Calculated properties

1. Ta₃Si₂ (space group #127): r²SCAN lattice constant a 6.679 Å, lattice constant c 3.501 Å
2. (101̄0)-oriented ZrOsAs surface (space group #189), 5.7 Å thin film: r²SCAN surface energy 2.08 J/m²
3. In2Ga4P3As3 (space group P1), Mg substituting for In (next to 2 As and 2 P), 1 in 4: HSE06 theoretical widest gap near the Fermi level 0.820 eV, theoretical gap between filled and empty levels 0.000 eV
4. (101)-oriented Hf₂Ge surface (space group #140), 8.2 Å thin film: GGA-PBEsol density of states within about 0.2 eV of the Fermi level 0.728 states/eV per atom
5. MnGa12 (space group Im-3), (001) surface, 7.5 Å film: HSE06 magnetic moment 0.24 μB per atom
6. Nb3V2N5 (space group P-6m2), O substituting for N (next to 3 Nb and 3 V), 1 in 20: HSE06 density of states within about 0.4 eV of the Fermi level 0.082 states/eV per atom
7. W₂Mo₃S₆Se₄ (space group #8), 2D sheet, 1 ML: HISS+SOC theoretical smallest direct gap 1.881 eV
8. (110)-oriented Cs₂NaTiF₆ surface (space group #225), 12.3 Å thin film: r²SCAN magnetic moment 0.10 μB per atom